Relaxed structures from a DFT study of interstitial C near the interface of nitrided SiO2 on 4H-SiC(11-20)

They can include metastable forms and reference structures, such as a clean host or a free molecule. Learned potentials proposed many of the starting structures, and made any amorphous part.

A periodic cell (C69H4N12O60Si107, charge +2), relaxed in r2SCAN:
252
Lattice="10.6618 0 0 0 10.0772 0 0.2082 1.0451 27.3764" pbc="T T T"
Si 2.613 0.131 0.583
C 2.655 2.14 0.589
Si 8.058 0.387 0.726
Si 0.83 2.87 0.702
Si 9.937 5.401 0.659
Si 6.219 7.824 0.707
C 6.322 9.708 0.69
N 0.886 4.633 0.827
Si 4.622 5.316 0.828
Si 0.933 7.838 0.771
N 0.992 9.606 0.848
N 7.921 2.157 0.948
Si 6.408 2.924 0.938
N 6.247 4.63 0.892
N 4.64 7.046 0.916
N 10.008 7.139 0.892
C 8.956 4.677 2.128
C 3.616 9.679 2.11
Si 0.081 0.225 2.198
Si 5.381 0.253 2.19
C 0.037 2.117 2.188
C 5.332 2.149 2.177
Si 3.574 2.775 2.217
Si 8.947 2.794 2.246
C 3.588 4.654 2.21
Si 1.816 5.287 2.215
Si 7.201 5.323 2.231
C 1.875 7.161 2.218
C 7.216 7.191 2.152
Si 3.644 7.764 2.218
Si 8.994 7.803 2.192
C 8.971 9.701 2.159
Si 2.723 0.228 3.723
Si 8.072 0.252 3.748
C 2.706 2.129 3.72
C 0.944 4.653 3.745
Si 9.835 5.301 3.748
Si 6.3 7.814 3.745
C 0.946 9.693 3.745
C 6.284 9.709 3.717
C 8.061 2.16 3.764
Si 0.932 2.763 3.762
Si 6.283 2.788 3.785
C 6.29 4.676 3.75
Si 4.498 5.296 3.783
C 4.518 7.193 3.764
C 9.838 7.195 3.752
Si 0.963 7.801 3.772
Si 0.063 0.247 5.301
Si 5.393 0.246 5.281
C 0.053 2.142 5.284
C 5.379 2.144 5.271
Si 3.602 2.765 5.292
Si 8.944 2.774 5.317
C 3.608 4.652 5.287
C 8.943 4.662 5.274
Si 1.831 5.287 5.303
Si 7.171 5.299 5.308
C 1.845 7.18 5.291
C 7.176 7.191 5.273
Si 3.62 7.809 5.307
Si 8.953 7.811 5.3
C 3.616 9.697 5.26
C 8.947 9.699 5.276
C 2.717 2.143 6.817
C 8.048 2.147 6.831
Si 0.942 2.768 6.838
Si 6.275 2.774 6.834
C 0.943 4.655 6.823
C 6.275 4.661 6.823
Si 4.498 5.29 6.842
Si 9.833 5.293 6.834
C 4.505 7.185 6.828
C 9.836 7.185 6.822
Si 0.951 7.807 6.838
Si 6.28 7.811 6.827
C 0.948 9.695 6.828
C 6.277 9.699 6.807
Si 2.722 10.327 6.827
Si 8.055 10.33 6.832
C 5.379 2.147 8.347
C 7.17 7.185 8.346
C 10.713 2.142 8.361
Si 3.604 2.77 8.376
Si 8.937 2.768 8.384
C 3.606 4.657 8.36
C 8.938 4.656 8.358
Si 1.83 5.288 8.374
Si 7.165 5.293 8.373
C 1.839 7.182 8.356
Si 3.613 7.809 8.378
Si 8.946 7.808 8.369
C 3.609 9.698 8.357
C 8.943 9.696 8.358
Si 5.386 10.33 8.358
Si 10.719 10.326 8.384
C 2.71 2.143 9.909
C 8.041 2.144 9.909
Si 0.931 2.763 9.915
Si 6.265 2.773 9.898
C 0.937 4.651 9.897
C 6.271 4.661 9.895
Si 4.497 5.291 9.907
Si 9.823 5.284 9.91
C 4.508 7.187 9.903
C 9.837 7.179 9.889
Si 0.953 7.803 9.902
Si 6.284 7.81 9.894
C 0.945 9.692 9.922
C 6.276 9.698 9.877
Si 2.72 10.325 9.917
Si 8.053 10.327 9.909
C 10.701 2.136 11.441
C 5.378 2.155 11.419
C 8.92 4.648 11.444
C 3.616 4.664 11.434
Si 1.83 5.276 11.438
Si 7.148 5.294 11.445
C 1.846 7.182 11.415
C 7.175 7.19 11.415
Si 8.961 7.808 11.433
C 8.937 9.699 11.44
Si 5.394 10.332 11.418
Si 3.59 2.773 11.462
Si 8.917 2.754 11.471
Si 3.627 7.807 11.457
C 3.608 9.703 11.454
Si 10.714 10.316 11.483
C 6.287 9.699 12.949
C 8.015 2.132 13.039
C 2.662 2.151 13.034
Si 0.887 2.729 13.017
Si 6.247 2.778 12.984
C 0.926 4.632 12.976
C 6.261 4.668 13.014
Si 4.477 5.298 13.002
Si 9.839 5.29 12.961
C 4.548 7.18 13.014
C 9.883 7.177 12.958
Si 0.989 7.795 12.978
Si 6.313 7.805 12.98
Si 2.699 10.344 13.008
Si 8.063 10.306 13.015
C 0.945 9.683 13.074
N 2.008 7.111 14.238
N 10.569 2.009 14.324
N 5.218 2.147 14.254
N 3.486 4.631 14.31
N 7.316 7.144 14.274
N 9.002 9.585 14.345
Si 1.876 5.377 14.415
Si 8.928 7.823 14.442
Si 5.338 10.461 14.372
Si 8.986 2.771 14.542
Si 3.637 2.879 14.468
C 8.99 4.673 14.539
Si 7.233 5.385 14.469
Si 3.582 7.828 14.483
C 3.642 9.693 14.481
Si 10.59 10.333 14.562
H 3.133 10.05 15.387
O 6.334 10.106 15.58
O 0.91 5.157 15.729
O 9.636 7.113 15.749
H 8.402 2.275 15.806
O 6.447 4.929 15.806
Si 9.969 5.501 15.909
O 4.176 7.316 15.904
O 3.124 2.519 15.987
O 0.429 9.882 16.072
O 4.135 4.676 17.123
Si 5.719 5.041 17.227
Si 6.375 10.002 17.161
Si 3.31 3.316 17.404
O 9.509 5.03 17.388
Si 4.623 7.585 17.431
O 5.117 9.11 17.634
O 7.756 9.315 17.576
Si 0.504 9.955 17.703
O 6.396 1.396 17.777
O 5.822 6.554 17.775
O 0.345 1.429 18.105
O 1.87 3.567 18.068
O 6.384 3.985 18.248
O 1.929 9.429 18.26
O 4.189 2.49 18.499
O 3.402 7.321 18.46
O 10.06 9.122 18.569
Si 5.798 2.552 18.7
Si 0.906 2.647 18.98
Si 9.834 5 18.965
Si 8.505 9.262 18.995
O 0.392 6.03 19.29
Si 2.71 8.491 19.324
O 10.292 3.524 19.442
O 7.855 8.015 19.797
O 8.572 5.472 19.88
O 8.242 10.571 19.932
O 3.894 9.306 20.064
O 1.777 2.125 20.245
O 6.258 2.306 20.219
O 1.752 7.891 20.493
Si 0.625 6.771 20.707
Si 8.396 6.839 20.741
Si 7.162 1.171 20.928
O 9.862 7.36 21.232
O 6.115 10.109 21.444
Si 4.529 9.768 21.458
Si 2.33 1.808 21.7
O 3.733 1.042 21.847
O 0.995 5.681 21.875
O 7.434 6.589 22.023
O 7.985 1.924 22.118
O 1.165 0.945 22.453
O 9.509 4.181 22.511
O 4.26 8.593 22.548
O 2.597 3.16 22.588
Si 8.244 3.262 22.977
O 6.899 4.183 22.984
Si 10.697 5.155 23.061
Si 6.803 5.782 23.274
O 5.277 6.305 23.573
Si 4.924 7.887 23.824
O 10.133 6.374 23.937
O 6.375 8.546 24.046
Si 1.024 10.779 24.036
Si 2.12 3.358 24.098
O 0.901 4.371 24.173
O 10.141 10.68 24.436
O 8.606 2.781 24.509
O 1.899 9.524 24.51
O 7.653 5.959 24.672
O 1.684 1.982 24.809
O 8.865 8.254 25.049
O 7.556 10.535 25.034
O 3.27 3.991 25.088
Si 9.066 6.653 25.09
Si 8.91 1.332 25.154
O 4.016 8.197 25.154
Si 7.417 8.939 25.18
O 5.971 3.065 25.401
Si 2.848 9.147 25.753
C 6.165 3.471 26.426
Si 3.359 4.283 26.629
O 9.525 6.12 26.564
O 6.891 8.405 26.614
O 3.385 10.487 26.597
O 9.172 1.375 26.753
H 0.346 3.589 26.817
O 4.216 5.604 26.839
O 1.902 8.354 26.806
H 5.977 11.036 27.16

A periodic cell (C69H4N12O60Si107, charge +2), relaxed in r2SCAN:
252
Lattice="10.6618 0 0 0 10.0772 0 0.2082 1.0451 27.3764" pbc="T T T"
Si 2.623 0.162 0.601
C 2.704 2.12 0.581
Si 7.996 0.392 0.712
Si 0.94 2.872 0.653
Si 9.98 5.385 0.729
Si 6.192 7.811 0.725
C 6.284 9.681 0.708
Si 6.246 2.828 0.8
Si 4.57 5.279 0.794
Si 0.932 7.838 0.784
N 7.84 2.143 0.913
N 0.888 4.633 0.887
N 6.191 4.586 0.936
N 4.619 7.03 0.911
N 10.007 7.131 0.918
N 0.993 9.599 0.856
C 0.028 2.121 2.145
C 8.929 4.66 2.132
C 3.607 9.653 2.135
C 8.95 9.698 2.148
Si 0.064 0.233 2.174
Si 5.362 0.255 2.208
Si 3.571 2.735 2.214
Si 8.901 2.767 2.181
C 3.58 4.633 2.243
Si 1.824 5.27 2.227
Si 7.162 5.281 2.215
C 1.87 7.149 2.234
C 7.198 7.165 2.164
Si 3.64 7.749 2.214
Si 8.97 7.799 2.19
C 5.335 2.137 2.272
Si 2.709 0.213 3.716
Si 8.06 0.245 3.732
C 2.683 2.113 3.741
Si 0.907 2.747 3.73
Si 9.816 5.281 3.736
Si 6.291 7.795 3.741
C 0.928 9.683 3.746
C 6.278 9.686 3.735
C 8.054 2.147 3.757
Si 6.263 2.762 3.776
C 0.928 4.64 3.766
C 6.279 4.655 3.775
Si 4.49 5.271 3.776
C 4.512 7.171 3.774
C 9.823 7.181 3.758
Si 0.951 7.792 3.763
Si 0.054 0.237 5.287
Si 5.388 0.237 5.278
C 0.042 2.13 5.286
C 5.373 2.131 5.302
Si 3.59 2.748 5.283
Si 8.929 2.759 5.293
C 3.599 4.638 5.304
C 8.934 4.647 5.283
Si 1.82 5.272 5.296
Si 7.159 5.284 5.3
C 1.836 7.167 5.297
C 7.171 7.175 5.285
Si 3.615 7.795 5.298
Si 8.945 7.801 5.292
C 3.607 9.682 5.271
C 8.938 9.687 5.279
C 2.71 2.13 6.831
C 8.043 2.135 6.835
Si 0.93 2.756 6.824
Si 6.262 2.761 6.831
C 0.938 4.643 6.836
C 6.272 4.648 6.835
Si 4.489 5.276 6.835
Si 9.822 5.28 6.823
C 4.5 7.171 6.837
C 9.832 7.172 6.827
Si 0.948 7.797 6.831
Si 6.279 7.8 6.821
C 0.941 9.683 6.832
C 6.272 9.686 6.818
Si 2.719 10.315 6.821
Si 8.051 10.32 6.822
C 5.378 2.136 8.364
C 10.711 2.131 8.368
Si 3.596 2.759 8.373
Si 8.929 2.758 8.373
C 3.606 4.646 8.372
C 8.938 4.645 8.365
Si 1.824 5.277 8.369
Si 7.158 5.283 8.368
C 1.838 7.17 8.362
C 7.169 7.173 8.354
Si 3.616 7.8 8.376
Si 8.948 7.799 8.365
C 3.606 9.687 8.365
C 8.941 9.685 8.362
Si 5.387 10.322 8.357
Si 10.72 10.317 8.38
C 2.712 2.134 9.921
C 8.043 2.135 9.917
Si 0.926 2.755 9.913
Si 6.26 2.765 9.899
C 0.941 4.642 9.905
C 6.276 4.651 9.903
Si 4.494 5.282 9.908
Si 9.819 5.275 9.907
C 4.51 7.177 9.913
C 9.84 7.168 9.894
Si 0.959 7.796 9.905
Si 6.291 7.803 9.896
C 0.945 9.683 9.927
C 6.277 9.688 9.883
Si 2.725 10.318 9.92
Si 8.057 10.32 9.909
C 5.383 2.149 11.428
C 10.706 2.129 11.449
C 3.623 4.658 11.443
Si 1.832 5.269 11.441
Si 7.149 5.287 11.447
C 1.852 7.173 11.423
C 7.181 7.181 11.422
Si 8.97 7.801 11.439
C 8.943 9.69 11.444
Si 5.402 10.326 11.421
Si 8.918 2.747 11.472
Si 3.59 2.767 11.468
C 8.928 4.64 11.45
Si 3.636 7.802 11.466
C 3.611 9.696 11.462
Si 10.722 10.311 11.488
C 2.669 2.148 13.044
C 8.022 2.127 13.046
Si 0.892 2.725 13.022
Si 6.251 2.775 12.989
C 0.937 4.629 12.984
C 6.27 4.663 13.018
Si 4.484 5.293 13.01
Si 9.845 5.284 12.966
C 4.556 7.175 13.026
C 9.893 7.171 12.963
Si 1.002 7.792 12.99
Si 6.324 7.801 12.988
C 6.295 9.693 12.95
Si 2.707 10.343 13.017
Si 8.071 10.302 13.023
C 0.952 9.678 13.077
N 2.022 7.11 14.248
N 10.577 2.007 14.328
N 5.224 2.145 14.259
N 3.495 4.629 14.317
N 7.33 7.14 14.28
N 9.019 9.579 14.348
Si 1.888 5.374 14.424
Si 5.345 10.461 14.372
Si 8.993 2.768 14.548
Si 3.644 2.878 14.482
C 9.002 4.669 14.544
Si 7.245 5.379 14.472
Si 3.596 7.828 14.501
Si 8.94 7.818 14.454
C 3.65 9.693 14.488
Si 10.608 10.335 14.57
H 3.15 10.05 15.399
O 6.353 10.107 15.564
O 0.922 5.153 15.734
H 8.411 2.267 15.811
O 6.458 4.918 15.801
O 9.652 7.108 15.755
Si 9.983 5.495 15.918
O 4.198 7.337 15.922
O 3.139 2.526 16.002
O 0.47 9.892 16.066
O 4.159 4.686 17.125
Si 6.427 10.025 17.146
Si 5.744 5.045 17.23
Si 3.335 3.328 17.42
O 9.524 5.024 17.391
Si 4.672 7.599 17.447
O 7.844 9.384 17.51
O 5.196 9.114 17.648
O 6.423 1.424 17.746
Si 0.572 9.972 17.699
O 5.869 6.559 17.763
O 0.419 1.442 18.105
O 1.901 3.593 18.086
O 1.998 9.433 18.233
O 6.413 3.998 18.252
O 4.222 2.499 18.504
O 3.465 7.336 18.486
O 10.127 9.133 18.548
Si 5.831 2.561 18.698
Si 8.568 9.289 18.942
Si 0.95 2.66 19.006
Si 9.866 4.995 18.967
O 0.414 6.036 19.285
Si 2.756 8.512 19.334
O 10.314 3.519 19.438
O 7.902 8.012 19.673
O 8.601 5.462 19.879
O 8.288 10.572 19.9
O 3.93 9.338 20.07
O 6.313 2.309 20.204
O 1.81 2.164 20.276
O 1.77 7.913 20.474
Si 0.643 6.792 20.701
Si 8.423 6.872 20.665
Si 7.223 1.177 20.913
O 9.871 7.393 21.194
O 6.169 10.126 21.432
Si 4.569 9.837 21.456
Si 2.364 1.856 21.743
O 3.795 1.124 21.809
O 1.023 5.717 21.866
O 7.377 6.678 21.89
O 8.071 1.931 22.075
O 1.218 0.956 22.47
O 2.617 3.191 22.634
O 9.695 4.067 22.602
O 4.287 8.696 22.566
O 7.009 4.231 22.803
Si 8.323 3.254 22.959
Si 6.669 5.798 23.027
Si 0.177 5.126 23.108
O 5.149 6.303 23.347
Si 4.872 7.877 23.806
O 10.081 6.323 23.886
O 6.396 8.334 24.109
Si 0.997 10.856 24.059
Si 2.287 3.405 24.201
O 1.178 4.573 24.241
O 10.089 10.76 24.378
O 8.488 2.799 24.517
O 1.844 9.586 24.558
O 1.607 2.075 24.821
C 7.489 5.891 24.808
O 7.511 10.493 24.928
O 8.891 8.266 25.025
Si 8.831 1.34 25.134
O 3.572 3.749 25.105
O 3.967 8.203 25.118
Si 9.217 6.702 25.156
Si 7.414 8.92 25.195
O 6.825 5.362 25.643
Si 2.818 9.165 25.772
Si 4.019 3.974 26.637
O 9.658 6.132 26.582
O 6.949 8.398 26.644
O 3.378 10.477 26.617
O 9.093 1.307 26.725
H 0.399 3.624 26.794
O 1.879 8.347 26.811
O 5.549 3.412 26.882
O 4.106 5.604 26.865
H 5.944 11.066 27.197

A periodic cell (C69H4N12O60Si107, charge +2), relaxed in r2SCAN:
252
Lattice="10.6618 0 0 0 10.0772 0 0.2082 1.0451 27.3764" pbc="T T T"
Si 2.64 0.164 0.604
C 2.732 2.12 0.568
Si 0.957 2.873 0.643
Si 9.949 5.39 0.68
Si 6.194 7.797 0.713
C 6.304 9.668 0.716
Si 8.019 0.353 0.77
Si 6.276 2.831 0.777
Si 4.593 5.269 0.778
Si 0.938 7.836 0.778
N 7.865 2.108 0.905
N 0.874 4.636 0.855
N 6.219 4.584 0.9
N 4.624 7.02 0.917
N 10.015 7.137 0.92
N 1.012 9.598 0.868
C 0.048 2.117 2.14
C 8.937 4.654 2.124
C 3.621 9.648 2.14
Si 0.078 0.23 2.181
Si 5.376 0.251 2.206
C 5.355 2.133 2.247
Si 3.588 2.736 2.205
Si 8.917 2.762 2.175
C 3.586 4.631 2.225
Si 1.821 5.263 2.203
Si 7.168 5.269 2.198
C 1.877 7.144 2.228
C 7.207 7.157 2.156
Si 3.647 7.74 2.211
Si 8.982 7.785 2.196
C 8.967 9.683 2.198
Si 2.721 0.21 3.714
C 2.697 2.109 3.733
Si 0.921 2.745 3.728
Si 9.821 5.27 3.729
Si 6.299 7.788 3.733
C 6.287 9.681 3.74
Si 8.068 0.24 3.751
C 8.066 2.142 3.755
Si 6.272 2.76 3.766
C 0.937 4.636 3.753
C 6.286 4.652 3.764
Si 4.494 5.266 3.765
C 4.518 7.166 3.775
C 9.832 7.169 3.764
Si 0.958 7.783 3.758
C 0.942 9.676 3.755
Si 0.059 0.235 5.288
Si 5.393 0.234 5.275
C 0.049 2.127 5.283
C 5.381 2.128 5.293
Si 3.597 2.747 5.281
Si 8.934 2.758 5.295
C 3.604 4.635 5.297
C 8.938 4.644 5.281
Si 1.823 5.267 5.291
Si 7.16 5.278 5.294
C 1.842 7.163 5.298
C 7.174 7.17 5.283
Si 3.62 7.791 5.293
Si 8.95 7.793 5.292
C 3.613 9.679 5.276
C 8.944 9.681 5.294
C 2.713 2.13 6.827
C 8.045 2.134 6.836
Si 0.932 2.756 6.826
Si 6.262 2.76 6.83
C 0.939 4.642 6.832
C 6.272 4.647 6.833
Si 4.489 5.275 6.834
Si 9.822 5.278 6.825
C 4.501 7.169 6.839
C 9.833 7.17 6.833
Si 0.949 7.794 6.827
Si 6.28 7.798 6.816
C 0.944 9.682 6.838
C 6.273 9.684 6.821
Si 2.72 10.315 6.819
Si 8.053 10.318 6.827
C 5.375 2.137 8.361
C 10.708 2.133 8.367
Si 3.593 2.761 8.376
Si 8.925 2.76 8.379
C 3.602 4.648 8.37
C 8.934 4.647 8.367
Si 1.819 5.279 8.372
Si 7.153 5.284 8.37
C 1.834 7.171 8.365
C 7.166 7.174 8.356
Si 3.613 7.801 8.372
Si 8.945 7.799 8.365
C 3.604 9.688 8.37
C 8.938 9.686 8.37
Si 5.385 10.322 8.355
Si 10.717 10.319 8.38
C 2.704 2.138 9.921
C 8.036 2.139 9.92
Si 0.918 2.759 9.918
Si 6.253 2.768 9.903
C 0.932 4.646 9.906
C 6.267 4.655 9.906
Si 4.485 5.286 9.912
Si 9.81 5.279 9.915
C 4.503 7.18 9.915
C 9.832 7.172 9.9
Si 0.952 7.799 9.905
Si 6.284 7.807 9.895
C 0.939 9.687 9.933
C 6.27 9.692 9.888
Si 2.719 10.321 9.919
Si 8.053 10.323 9.912
C 5.372 2.154 11.43
C 3.609 4.662 11.444
Si 1.819 5.275 11.447
C 1.841 7.179 11.427
C 7.171 7.187 11.425
Si 8.961 7.807 11.441
Si 5.393 10.331 11.425
C 10.695 2.136 11.452
Si 3.578 2.772 11.473
Si 8.906 2.753 11.48
C 8.917 4.646 11.457
Si 7.138 5.293 11.453
Si 3.625 7.807 11.464
C 3.601 9.702 11.467
C 8.933 9.697 11.451
Si 10.713 10.316 11.491
C 2.656 2.154 13.048
Si 0.878 2.732 13.028
Si 6.238 2.782 12.995
C 0.922 4.635 12.989
C 6.256 4.67 13.024
Si 4.47 5.301 13.014
Si 9.831 5.292 12.979
C 4.544 7.181 13.024
C 9.88 7.179 12.969
Si 0.989 7.799 12.992
Si 6.312 7.808 12.99
C 6.284 9.701 12.957
Si 2.698 10.348 13.021
Si 8.061 10.308 13.028
C 8.009 2.135 13.052
C 0.941 9.686 13.085
N 10.562 2.016 14.332
N 5.209 2.153 14.262
N 3.478 4.636 14.319
N 2.009 7.117 14.251
N 7.316 7.148 14.284
Si 1.871 5.384 14.432
N 9.006 9.588 14.354
Si 5.338 10.468 14.383
Si 3.631 2.884 14.489
Si 7.23 5.389 14.482
Si 3.585 7.833 14.499
Si 8.927 7.828 14.458
C 3.642 9.698 14.494
Si 8.979 2.777 14.559
C 8.988 4.679 14.56
Si 10.594 10.342 14.578
H 3.138 10.052 15.404
O 6.358 10.133 15.573
O 0.905 5.164 15.741
H 8.397 2.275 15.821
O 6.445 4.93 15.812
O 9.637 7.122 15.761
Si 9.967 5.511 15.939
O 4.197 7.328 15.909
O 3.129 2.532 16.008
O 0.452 9.908 16.076
O 4.148 4.693 17.129
Si 5.731 5.056 17.242
Si 6.415 10.034 17.157
Si 3.324 3.337 17.427
O 9.52 5.066 17.425
Si 4.653 7.608 17.436
O 5.168 9.126 17.622
O 7.816 9.378 17.551
Si 0.551 10 17.711
O 6.411 1.429 17.767
O 5.848 6.571 17.773
O 0.376 1.472 18.107
O 1.888 3.605 18.083
O 1.99 9.491 18.242
O 6.401 4.008 18.262
O 4.21 2.511 18.513
O 3.428 7.364 18.457
O 10.113 9.155 18.564
Si 5.819 2.572 18.713
Si 0.932 2.68 19.007
Si 9.867 5.039 19.005
Si 8.555 9.297 18.978
O 0.426 6.067 19.315
Si 2.759 8.552 19.322
O 10.313 3.553 19.46
O 7.9 8.032 19.736
O 8.616 5.501 19.939
O 8.28 10.593 19.927
O 3.964 9.345 20.048
O 6.3 2.323 20.221
O 1.807 2.163 20.259
O 1.778 7.973 20.472
Si 0.665 6.844 20.72
Si 8.436 6.907 20.747
Si 7.206 1.191 20.933
O 9.9 7.443 21.221
Si 4.566 9.808 21.465
O 6.163 10.141 21.464
Si 2.367 1.851 21.722
O 3.779 1.091 21.816
O 1.077 5.793 21.895
O 7.454 6.721 22.01
O 8.066 1.982 22.087
O 1.212 0.957 22.447
O 9.738 4.151 22.546
O 4.258 8.634 22.538
O 2.631 3.183 22.613
Si 8.332 3.377 22.839
O 7.008 4.302 22.831
Si 0.216 5.212 23.13
Si 6.818 5.877 23.242
O 5.272 6.336 23.504
Si 4.899 7.904 23.818
O 10.148 6.372 23.954
O 6.353 8.562 24.036
Si 1.068 10.83 24.036
Si 2.305 3.405 24.178
O 1.2 4.569 24.229
O 10.169 10.658 24.401
O 1.947 9.59 24.521
O 7.643 6.043 24.636
C 8.737 2.952 24.702
O 1.61 2.076 24.798
O 8.86 8.278 25.03
O 7.558 10.521 25.025
O 3.591 3.73 25.088
Si 9.074 6.673 25.101
O 4.005 8.202 25.147
Si 7.388 8.915 25.185
Si 8.973 1.147 25.285
O 9.014 3.844 25.451
Si 2.861 9.163 25.78
Si 4.049 3.978 26.613
O 9.522 6.191 26.58
O 6.881 8.386 26.615
O 3.401 10.482 26.626
O 5.606 3.455 26.823
H 0.42 3.593 26.789
O 4.119 5.603 26.847
O 1.882 8.368 26.797
O 9.225 1.138 26.865
H 5.985 11.071 27.199
